Simulation summary

Formula, Case, experimental value, Method, Computed energy band gap [eV]
orthoferrite YFeO3, on the r2SCAN+U structure, band gap = 2.6 eV, G₀W₀@HSE06, 4.42